Computed values

r2SCAN gives Hf3Ru2Zr (P4/mmm, #123) a C11 of 309 GPa, a C12 of 81.9 GPa, a C13 of 89.1 GPa, a C33 of 221 GPa, a C44 of 80.6 GPa and a C66 of 64.0 GPa.

r2SCAN+U shifted to the HSE06 gap predicts that TaNbVO6 (P-31c) has a calculated excess of the optical onset over the energy gap of 0.06 eV, a photon energy at which the direct absorption coefficient reaches 10 μm⁻¹ of 1.69 eV, an absorption coefficient at 589 nm from direct transitions of 28 per μm and an ideal solar cell efficiency for a 0.5 μm thick absorber with direct absorption only of 29.6 %.

r2SCAN gives AlCoCu2Sc4 (R-3m, #166) an ω_p of 3.73 eV, an RMS Fermi velocity of 3.85 ×10⁵ m/s, a resistivity–mean free path product (ρλ) of 14.3 ×10⁻¹⁶ Ω m², a smallest principal plasma frequency of 3.42 eV, an ω_p,max of 3.88 eV and a ρλ product along the best axis of 13.4 ×10⁻¹⁶ Ω m².

r2SCAN gives Nb5Sn2Ti (P-4m2, #115) a nearest-neighbour spacing d(Nb–Nb) of 2.59 Å, a shortest Ti–Nb distance of 2.67 Å and a shortest Ti–Sn distance of 2.94 Å.

r2SCAN predicts that Zr3NbMn8 (Cm) has an average Bader volume of Zr of 15.6 Å^3, an average Bader volume of Nb of 18.5 Å^3 and an average Bader volume of Mn of 16.0 Å^3.

r2SCAN predicts that La5AuIn4 (P4/mmm) has a formation energy of -0.67 eV/atom.

r2SCAN predicts that Ni2Y2Zn (Immm, #71) (remark: metallic, and in good metals electrons carry most of the heat) has a bulk/shear modulus ratio of 2.71, a v_l of 4.61 km/s, a transverse speed of sound of 2.29 km/s, an average speed of sound of 2.57 km/s, a Debye temperature of 291 K and a theoretical minimum κ_L of 0.74 W m⁻¹ K⁻¹.

r2SCAN+rVV10 predicts that C6H10Cl6O2 (P21/c, #14) has an effective mass of holes in the a direction of 10 m0 and an effective mass of holes in the b direction of 35 m0.